1. MoVH (space group Cm): AM05 E_f -0.2 eV atom⁻¹
2. Ag₃Ni, (111) slab, thickness ~9 Å, Pt replacing the outermost Ag atoms: WC magnetic moment 0.2 μ_B/atom
3. anticotunnite rubidium sulfide, (010) facet, film 10.1 angstroms in thickness: PBE+D3 E_vac − E_VBM 2.3 eV
4. ordered Ga₀.₆Al₀.₄Sb (space group R3m), (11-20) facet, film 8.8 angstroms in thickness: DFT-PBE E_vac − E_VBM 4.7 eV
5. TiWHf₂C₄ (space group C2/m): DFT (r2SCAN) D(E) averaged from about 0.2 eV below to about 0.2 eV above EF 0.292 states/eV per atom
6. C54 titanium digermanide: DFT (LDA) D(E) averaged from about 0.2 eV below to about 0.2 eV above EF 0.374 states/eV per atom
7. Al₃Ni₃Zr₂Hf (space group Amm2), (010) facet, film 11.9 angstroms in thickness: PET-OMat-S (machine-learned potential) E_surf 2.0 J/m²
8. Ni3Fe, (111) film, about 8 Å thick, with Co for the outermost Ni: revPBE D(E) averaged from about 0.2 eV below to about 0.2 eV above EF 0.933 states/eV per atom, largest atomic spin magnetic moment 2.842 Bohr magnetons
9. CdBa₂As₂ (space group Cmc2₁), (100) facet, film 9.1 angstroms in thickness: PET-OMat-S+D3(BJ) (machine-learned potential) E_surf 0.8 J/m²
10. Zn₅CdSe₃Te₃ (space group P3m1): vdW-DF calculated maximum gap around the Fermi energy 0.280 eV, calculated energy gap between occupied and unoccupied states 0.280 eV
11. NbHfN₂ (space group P-3m1), (11-20) facet, film 4.5 angstroms in thickness: DFT (r2SCAN) D(E) averaged from about 0.2 eV below to about 0.2 eV above EF 0.603 states/eV per atom
12. rock-salt AgCl (space group Fm-3m): DFT-PBEsol E_f -0.4 eV atom⁻¹ [expt.: formation enthalpy = -30.3 kcal/mol, or -0.657 eV/atom (291 K)]
13. molybdenum phosphide (space group P-6m2), (11-20) facet, film 9.6 angstroms in thickness: DFT-PBEsol E_surf 2.7 J/m²
14. PbGeSSe (space group Pmn2₁): PET-OMAD-S (machine-learned potential) V/N 24 Å3/atom
15. Ni2GaAl (space group Fm-3m): r²SCAN+rVV10 D(E) averaged from about 0.4 eV below to about 0.4 eV above EF 0.450 states/eV per atom
16. NbW2 (space group Fmmm), (010) surface, 4.6 Å film: DFT-PBE work function 4.5 eV